Simulation summary

| Crystal | Symmetry | System | Functional | out-of-plane strain normal to (110) [%] |
|---|---|---|---|---|
| GaAl2As3 | I-4m2 | +1.2% biaxial strain in the (110) plane | r2SCAN meta-GGA | -1.115 |
| ordered PbSe0.25Te0.75 | P4/mmm, #123 | +1.5% isotropic strain within the (110) plane | HSE06 hybrid DFT | -0.194 |